Computed values

compound; space group; system; method; remark; result
Au3Cu; P63/mmc; -; DFT (PBEsol); -; DOS within ~0.2 eV of E_F 0.301 states/eV per atom
Co2PtNiAl4; R-3m; -; hybrid DFT (HSE06); -; "DOS within ~0.4 eV of E_F 0.190 states/eV per atom; spin polarization P close to the Fermi level 25.35 %; largest local magnetic moment (spin contribution) 1.527 μ_B"
NbRh5Si; P4/mmm; Au substituting for Rh (11-fold site), 1 in 20; r²SCAN+SOC; -; DOS within ~0.4 eV of E_F 0.658 states/eV per atom
AgCuBiO4; Imma; neutral Bi_Cu defect, supercell of 28 atoms; DFT (r2SCAN); -; "DOS within ~0.4 eV of E_F 0.146 states/eV per atom; spin polarization P close to the Fermi level -8.61 %; total spin moment per cell 3.187 μ_B; largest local magnetic moment (spin contribution) 0.630 μ_B"
(10-11) MgFe6Ge6 surface; P6/mmm; d_slab = 3.8 Å; PBEsol+DMFT; -; "largest long-lived d-shell local moment in the paramagnetic state 1.991 μ_B; largest unscreened (instantaneous) d-shell local moment 2.406 μ_B"
Cu2Al; -; film with its surfaces parallel to the (10-10) planes, roughly 11 Å in thickness, a {211} face of the cubic parent, outermost aluminum substituted with platinum; hybrid DFT (HSE06); -; DOS within ~0.2 eV of E_F 0.264 states/eV per atom
YInI6; C2; -; rVV10; doubtful; m_h* (harmonic average over directions) 1.062 m0
ScVF6; Fm-3m; neutral Sc vacancy, 32-atom cell; DFT (r2SCAN); -; "mean outward NN displacement Δr around the defect 0.201 Å; maximum host-atom displacement 0.201 Å"
PtAu8Ag6; R-3; -; DFT (r2SCAN); -; atomic volume 17.7 Å³ per atom
TiRh3; -; film with its surfaces parallel to the (111) planes, ≈13 Å thick, Rh → Zn substitution at the outermost Rh sites; hybrid DFT (HSE06); -; vacuum work function 4.67 eV
La2NiAl4Ge2; I4/mmm; -; hybrid DFT (HSE06); doubtful: it includes the strain energy of another functional's geometry; heat of formation -0.70 eV atom⁻¹
Ba4Zn3AgPb4; Imm2; -; DFT (r2SCAN); doubtful: it includes the strain energy of another functional's geometry; heat of formation -0.54 eV atom⁻¹